Computed values

crystal; system; method; remark; In 1s XPS binding energy shift (initial-state approximation) referenced to the mean of all In sites in the defect-free film [eV]; initial-state In 1s core-level shift (CLS) from the same atom's binding energy in the pristine structure [eV]
amorphous In-Ga-Zn oxide (In:Ga:Zn = 2:1:3); "In atom (bonded to 6 O; 3.56 Å from the defect) at interstitial H (charge +1; as a hydroxyl; nearest metals Zn at 2.4 Å, In at 2.5 Å, Zn at 2.7 Å, In at 2.7 Å and Ga at 3.0 Å)"; DFT-r2SCAN; "not checked against measurements; a learned potential made the glass; includes a lasting rearrangement of the glass; without the cell's charged background, about 0.2 eV higher per unit of positive charge; with the core hole its sign may differ"; -0.28; 0.10
a-InGaO (In:Ga = 2:1); "In atom (bonded to 5 O; 3.48 Å from the defect) at an O vacancy holding one H (charge -1; as H on metal; the missing O was bonded to 2 In and 1 Ga; nearest metals In at 1.6 Å, Ga at 1.8 Å, In at 2.2 Å, In at 3.5 Å and In at 3.5 Å)"; DFT-r2SCAN; "not checked against measurements; a learned potential made the glass; it may ionize in a larger cell; metals trap two of the electrons, and in HSE06 such forms are almost never as stable as charge +1; without the cell's charged background, about 0.2 eV higher per unit of positive charge; with the core hole its sign may differ"; 0.44; -0.13
amorphous In-Ga-Zn oxide (In:Ga:Zn = 4:1:1); "In atom (bonded to 6 O; 3.69 Å from the defect) at an O vacancy holding one H (charge +1; as H on metal; the missing O was bonded to 3 In; nearest metals In at 2.1 Å, In at 2.2 Å, In at 2.9 Å, In at 3.7 Å and In at 3.7 Å)"; DFT-r2SCAN; "not checked against measurements; a learned potential made the glass; without the cell's charged background, about 0.2 eV higher per unit of positive charge; with the core hole its sign may differ"; -0.48; 0.04
amorphous In-Ga-Zn oxide (In:Ga:Zn = 10:1:1); "In atom (bonded to 6 O; 3.62 Å from the defect) at interstitial H (charge +1; as a hydroxyl; nearest metals In at 2.7 Å, In at 2.7 Å, In at 2.7 Å, In at 3.2 Å and In at 3.2 Å)"; DFT-r2SCAN; "not checked against measurements; a learned potential made the glass; the structure isn't a minimum in HSE06; without the cell's charged background, about 0.2 eV higher per unit of positive charge; with the core hole its sign may differ"; -0.12; -0.03
low-density a-InGaZnO4 model with ρ = 5.24 g·cm⁻³; "In atom (bonded to 4 O; 2.64 Å from the defect) at an O vacancy holding two H (charge 0; as two H on metals; the missing O was bonded to 1 In, 1 Ga and 1 Zn; nearest metals Ga at 1.7 Å, Zn at 2.0 Å, In at 2.6 Å, Zn at 3.0 Å and In at 3.6 Å)"; DFT-r2SCAN; "not checked against measurements; a learned potential made the glass; includes a lasting rearrangement of the glass; with the core hole its sign may differ"; 1.08; 1.00
a-InGaO (In:Ga = 1:1); "In atom (bonded to 5 O; to 6 O without the defect; 3.68 Å from the defect) at an O vacancy with one H 3.7 Å away (charge -1; as H on metal; the missing O was bonded to 1 In and 2 Ga; the metals nearest to the vacant site are In at 1.5 Å, In at 2.0 Å, In at 2.4 Å, In at 3.3 Å and Ga at 3.3 Å)"; DFT-r2SCAN; "not checked against measurements; a learned potential made the glass; it may ionize in a larger cell; metals trap two of the electrons, and in HSE06 such forms are almost never as stable as charge +1; without the cell's charged background, about 0.2 eV higher per unit of positive charge; with the core hole its sign may differ"; -0.24; -0.20
a-InGaO (In:Ga = 3:1); "In atom (bonded to 6 O; to 5 O without the defect; 3.79 Å from the defect) at an O vacancy holding two H (charge +2; as one H on metal and a hydroxyl; the missing O was bonded to 4 In; nearest metals In at 2.2 Å, In at 2.2 Å, In at 2.2 Å, In at 2.7 Å and In at 3.8 Å)"; DFT-r2SCAN; "not checked against measurements; a learned potential made the glass; without the cell's charged background, about 0.2 eV higher per unit of positive charge; with the core hole its sign may differ"; 0.36; -0.03
a-InZnO (In:Zn = 5:1); "In atom (bonded to 6 O; to 5 O without the defect; 3.88 Å from the defect) at an O vacancy holding one H (charge +1; as H on metal; the missing O was bonded to 3 In and 1 Zn; nearest metals In at 1.8 Å, In at 2.0 Å, Zn at 2.2 Å, In at 2.4 Å and In at 3.4 Å)"; DFT-r2SCAN; "not checked against measurements; a learned potential made the glass; includes a lasting rearrangement of the glass; without the cell's charged background, about 0.2 eV higher per unit of positive charge; with the core hole its sign may differ"; 0.01; 0.24
a-InZnO (In:Zn = 1:5); "In atom (bonded to 6 O; 3.86 Å from the defect) at two interstitial H from a split H2 (charge 0; as one H on metal and a hydroxyl; the metals nearest to either H are Zn at 1.7 Å, Zn at 1.7 Å, Zn at 2.3 Å, Zn at 2.4 Å and Zn at 2.6 Å)"; DFT-r2SCAN; "not checked against measurements; a learned potential made the glass; with the core hole its sign may differ"; 0.20; 0.20
a-InGaZnO (In:Ga:Zn = 3:2:1); "In atom (bonded to 7 O; to 6 O without the defect; 2.65 Å from the defect) at interstitial H (charge +1; as a hydroxyl; nearest metals In at 2.6 Å, In at 2.7 Å, In at 2.7 Å, Ga at 2.8 Å and In at 3.0 Å)"; DFT-r2SCAN; "not checked against measurements; a learned potential made the glass; without the cell's charged background, about 0.2 eV higher per unit of positive charge; with the core hole its sign may differ"; 0.02; 0.31
amorphous In-Zn oxide (In:Zn = 2:1); "In atom (bonded to 6 O; 3.60 Å from the defect) at an O vacancy holding one H (charge +1; as H on metal; the missing O was bonded to 4 In; nearest metals In at 1.9 Å, In at 2.1 Å, In at 2.4 Å, In at 2.6 Å and In at 3.3 Å)"; DFT-r2SCAN; "not checked against measurements; a learned potential made the glass; without the cell's charged background, about 0.2 eV higher per unit of positive charge; with the core hole its sign may differ"; 0.06; 0.12
amorphous In-Zn oxide (In:Zn = 1:2); "In atom (with a share of the trapped electrons; neighbours O at 2.16, 2.21, 2.23 and 2.26 Å; nearest metal Zn at 2.63 Å; 2.59 Å from the defect) at interstitial H (charge -1; as a hydroxyl; nearest metals Zn at 2.4 Å, Zn at 2.4 Å, Zn at 2.4 Å, Zn at 2.4 Å and In at 2.5 Å)"; DFT-r2SCAN; "not checked against measurements; a learned potential made the glass; it may ionize in a larger cell; metals trap two of the electrons, and in HSE06 such forms are almost never as stable as charge +1; without the cell's charged background, about 0.2 eV higher per unit of positive charge; with the core hole its sign may differ"; 0.17; 0.15
amorphous form of In2O3; "In atom (bonded to 5 O; 2.66 Å from the defect) at interstitial H (charge +1; as a hydroxyl; nearest metals In at 2.6 Å, In at 2.6 Å, In at 2.6 Å, In at 2.7 Å and In at 2.8 Å)"; DFT-r2SCAN; "not checked against measurements; a learned potential made the glass; without the cell's charged background, about 0.2 eV higher per unit of positive charge; with the core hole its sign may differ"; 0.53; 0.04
a-InGaZnO (In:Ga:Zn = 1:3:6); "In atom (bonded to 6 O; to 5 O without the defect; 2.75 Å from the defect) at interstitial H (charge -1; as a hydroxyl; nearest metals Zn at 2.5 Å, Zn at 2.6 Å, In at 2.7 Å, In at 2.8 Å and In at 3.1 Å)"; DFT-r2SCAN; "not checked against measurements; a learned potential made the glass; metals trap two of the electrons, and in HSE06 such forms are almost never as stable as charge +1; without the cell's charged background, about 0.2 eV higher per unit of positive charge; with the core hole its sign may differ"; 0.00; 0.07
a-InGaZnO (In:Ga:Zn = 1:4:1); "In atom (bonded to 6 O; 2.80 Å from the defect) at interstitial H (charge -1; as a hydroxyl; nearest metals Ga at 2.3 Å, Zn at 2.6 Å, Ga at 2.6 Å, In at 2.8 Å and Zn at 2.9 Å)"; DFT-r2SCAN; "not checked against measurements; a learned potential made the glass; metals trap two of the electrons, and in HSE06 such forms are almost never as stable as charge +1; includes a lasting rearrangement of the glass; without the cell's charged background, about 0.2 eV higher per unit of positive charge; with the core hole its sign may differ"; -0.20; -0.04
a-InGaZnO (In:Ga:Zn = 2:1:1); "In atom (bonded to 7 O; 3.75 Å from the defect) at an O vacancy holding one H (charge -1; as H on metal; the missing O was bonded to 3 In and 1 Zn; nearest metals Zn at 1.7 Å, In at 1.9 Å, In at 2.0 Å, In at 2.4 Å and Ga at 3.7 Å)"; DFT-r2SCAN; "not checked against measurements; a learned potential made the glass; it may ionize in a larger cell; metals trap two of the electrons, and in HSE06 such forms are almost never as stable as charge +1; without the cell's charged background, about 0.2 eV higher per unit of positive charge; with the core hole its sign may differ"; -0.23; 0.00